Simulation summary

With r2SCAN+rVV10, we obtain for the ordered Cd0.5Zn0.5S(102) surface (I-42d) an E_surf of 0.62 J/m².
With r²SCAN, we obtain for the Zn3Be9As4Te6(041) surface (C222) an E_surf of 0.53 J/m².
With r²SCAN, we obtain for the (221) surface of MnCu3 (Pm-3m) an E_surf of 1.64 J/m².
With r²SCAN, we obtain for the Ta3Sn3Ga4S20(001) surface (P1) an E_surf of 0.03 J/m².
Calculations on the PdCd20Se21(20-1) surface (C2/m) with r²SCAN yield an E_surf of 0.37 J/m².
Calculations on the Zn2Cd3HgTe2Se4(001) surface (P-4m2) with r2SCAN+rVV10 yield an E_surf of 0.31 J/m².
Calculations on the OsCoSiP7(011) surface (Pc) (no spin) with r²SCAN (remark: may be polar) yield an E_surf of 1.39 J/m².
Calculations on the (001) surface of HfNi3 (I4/mmm) (no spin) with r²SCAN yield an E_surf of 2.36 J/m².